Simulation summary

Q: What does r²SCAN0 give for Mg8SeTe7 (Pmm2) (+4.5% uniaxial strain along [010], other dimensions held)?
A: The calculated VBM–CBM gap is 3.8 eV.

Task: estimate the SevenNet-0 (machine-learned potential) result for NbW$_{7}$ (P4/mmm, No. 123) (at 4 gigapascals).
Answer: average volume per atom 16 Å³ per atom

Task: estimate the GGA-PBEsol result for Mg5Lu (P4/mmm).
Answer: formation energy 0.0 eV atom⁻¹

Task: estimate the PET-MAD-S 1.6 (machine-learned potential) result for Ti$_{8}$Fe$_{6}$IrPt (I4/mmm, No. 139).
Answer: average volume per atom 13 Å³ per atom

Q: What does HSE give for Ti3Rh (Cmcm)?
A: The D(E) averaged from about 0.2 eV below to about 0.2 eV above E$_{F}$ is 0.402 states/eV per atom, the Hill shear modulus is 79.20 GPa, the VRH-averaged elastic modulus E is 203.9 GPa, the Poisson's ratio (Hill) is 0.287, the longitudinal sound velocity v$_{l}$ (polycrystalline) is 6.356 km/s and the polycrystalline transverse sound velocity is 3.471 km/s.

Q: What does MACE-MPA-0 (machine-learned potential) give for Fe$_{4}$CoNi$_{3}$ (P4mm, No. 99) (under biaxial strain of +2% in the (100) plane)?
A: The E$_{strained}$ − E$_{unstrained}$ is 10.48 meV per atom and the ⟨σ$_{∥}$⟩ (tension positive) is 7.152 GPa.

Task: estimate the GGA-PBEsol result for HfFeAl$_{5}$ (P4/mmm, No. 123) (under biaxial strain of -1.2% in the (110) plane).
Answer: calculated VBM–CBM gap 0.0 eV

Task: estimate the r²SCAN+rVV10 result for Ge$_{3}$S$_{2}$Se$_{2}$Te$_{2}$ (P3m1, No. 156).
Answer: D(E) averaged from about 0.2 eV below to about 0.2 eV above E$_{F}$ 0.497 states/eV per atom

Task: estimate the GGA-PBEsol result for Sc4NiAu2Ga (R-3m).
Answer: average volume per atom 18 Å³ per atom

Q: What does GW (G0W0 from PBE) give for magnesium hafnate (MgHfO$_{3}$) (P4mm, No. 99)?
A: The calculated minimum direct energy gap is 3.713 eV.

Task: estimate the r²SCAN result for BaVCoP$_{2}$ (I$\bar{4}$m2, No. 119) (at 6 gigapascals).
Answer: lattice parameter a 3.789 Å, c lattice constant 12.58 Å, ρ 5.688 g/cm3, mean NN distance 2.480 Å, shortest Ba–X distance (X in the first shell) 3.267 Å and first-shell Ba bond distance (max.) 3.789 Å

Task: estimate the r²SCAN+D3(BJ) result for C$_{6}$H$_{14}$N$_{2}$Te$_{10}$ (P$\bar{1}$, No. 2).
Answer: ρ 4.078 g/cm3, mean NN distance 1.512 Å, lattice parameter a 5.958 Å, b 9.212 Å, c lattice constant 11.40 Å and mean distance between the Te site and its first-shell neighbors 1.844 Å

Task: estimate the HSE result for TaNb$_{3}$Co$_{4}$P$_{4}$ (Pm, No. 6).
Answer: D(E) averaged from about 0.4 eV below to about 0.4 eV above E$_{F}$ 0.454 states/eV per atom

Task: estimate the r²SCAN result for NaMoGa$_{2}$F$_{6}$ (Fm$\bar{3}$m, No. 225).
Answer: maximum spin magnetic moment on a single atom 2.551 μB

Q: What does SOGGA give for TiCuNi$_{3}$Al (Amm2, No. 38)?
A: The formation energy is -0.4 eV atom⁻¹.

Q: What does PET-MAD-S 1.6 (machine-learned potential) give for CsRb$_{3}$P$_{2}$Br$_{10}$ (Pmm2, No. 25)?
A: The K$_{0}$ is 11 GPa.